Calculated properties

Au3TeSe3Br (R3m)
functional: PBEsol
remark: doubtful: it relaxed to a cell whose proportions differ from the given one's by over 8%; without LO-TO splitting
highest-frequency Γ mode without LO–TO splitting: 213 cm⁻¹

FeSnPb (Ima2), spin-unpolarized
functional: HISS
cell volume per atom: 19.4 A^3/atom

BaCu2O2 (I41/amd)
functional: PBEsol
directionally averaged hole effective mass (harmonic mean): 0.859 mₑ

LaCmBr3Cl3 (P-6)
functional: optB86b-vdW+U
highest spin magnetic moment among all atomic sites: 6.881 μB

Rb2ScSbSe4 (P2/m)
functional: PBEsol
cell volume per atom: 28.4 A^3/atom

ordered Hf0.5Zr0.5Nb2MoC3 (Pm)
functional: PBEsol
DOS within ~0.4 eV of E_F: 0.440 states/eV per atom

Au4In3Sn2Sb (P3m1)
functional: SevenNet-l3i5 (machine-learned potential)
formation energy from the elements: -0.18 eV/atom

FeCoAl2 (I4/mmm)
functional: LDA
cell volume per atom: 11.0 A^3/atom

Ga7P2As3Sb2 (Cm), at 2 GPa
functional: r²SCAN+rVV10
median of the optical transition energies: 4.208 eV

Ag2MgC2O6 (R-3), in the unit cell of Na2MgC2O6
functional: rSCAN
CBM effective mass: 0.58 mₑ

CdSe (R3m)
functional: r2SCAN
B_0: 52 GPa
expt.: CdSe (P63mc): bulk modulus = 55 GPa

HfNbSi2C4 (P3m1)
functional: r2SCAN
D_calc: 6.153 g cm⁻³
nearest-neighbor distance averaged over all atoms: 1.968 Å
cell parameter a: 3.272 Å
unit cell dimension c: 10.93 Å
average distance from the Nb site to its 4 nearest neighbors: 2.062 Å